Computed values

| compound | space group | theory | computed band gap [eV] |
|---|---|---|---|
| MnFeAs | P$\bar{6}$2m | HISS | 0.0 |
| LaIrNi2 | R3m | HISS+SOC | 0.0 |